Ca2CdSnS4 (No. 25), gap: HSE06, wavelength: 589, thickness: 500 by an independent-particle absorption spectrum (r²SCAN, shifted to HSE06's gap) → computed height of the onset of absorption above the band gap 1.32 eV, spread of the onset of absorption between polarisations 0.22 eV, absorption coefficient at 589 nm 6.33 per μm, limiting solar efficiency of a film 500 nm thick 4.8 %, refractive index at 589 nm 3.94, birefringence at 589 nm 0.695
SrAg2SiS4 (No. 121), gap: HSE06, wavelength: 589, thickness: 500 by an independent-particle absorption spectrum (r²SCAN+rVV10, shifted to HSE06's gap) → computed height of the onset of absorption above the band gap 1.43 eV, spread of the onset of absorption between polarisations 0.19 eV, absorption coefficient at 589 nm 0.00 per μm, limiting solar efficiency of a film 500 nm thick 2.3 %, refractive index at 589 nm 2.52, birefringence at 589 nm 0.216
EuSO4 (No. 88), gap: HSE06, wavelength: 589, thickness: 500 by an independent-particle absorption spectrum (r²SCAN+rVV10, shifted to HSE06's gap) → computed height of the onset of absorption above the band gap 0.08 eV, spread of the onset of absorption between polarisations 0.00 eV, absorption coefficient at 589 nm 0.00 per μm, limiting solar efficiency of a film 500 nm thick 0.0 %, refractive index at 589 nm 1.77, birefringence at 589 nm 0.013; vs experiment: EuSO4 (BaSO4 type, Pnma): refractive index 1.666 (single crystal, at 589 nm, least principal value)
GeSeS (No. 25), gap: HSE06, wavelength: 589, thickness: 500 by an independent-particle absorption spectrum (r²SCAN+rVV10, shifted to HSE06's gap) → computed height of the onset of absorption above the band gap 0.92 eV, spread of the onset of absorption between polarisations 0.90 eV, absorption coefficient at 589 nm 1.45 per μm, limiting solar efficiency of a film 500 nm thick 12.3 %